Simulation summary

crystal  space group  theory  result
triclinic NbSe2Br2  P-1  r2SCAN+rVV10  net magnetic moment μ 0.00 μB/atom
rhombohedral LiY2Rh3 (10-14)  R-3m  r2SCAN  surface energy γ 1.50 J m-2